DFT results

| crystal | space group | system | theory | remark | smallest-magnitude principal value of the ¹⁷O hyperfine tensor [MHz] | oxygen-17 hyperfine interaction tensor eigenvalue with the middle absolute value [MHz] | ¹⁷O A-tensor eigenvalue of largest magnitude [MHz] | core correction A_1c to the ¹⁷O Fermi-contact hyperfine coupling [MHz] |
|---|---|---|---|---|---|---|---|---|
| HfO2 | Pca21 | C on O's site next to a vacancy of O, charge +1, spin 1/2, on the O site with 4 Hf at a mean 2.18 Å and the O site with 4 Hf at a mean 2.18 Å, about C1 symmetry, nucleus: O with 3 Hf at 2.02 to 2.21 Å, 2.51 Å from the atom with the most spin | HSE06 | this charge is never the stable one; the electron may be partly the host's own | -29.1 | -29.4 | -65.5 | 9.64 |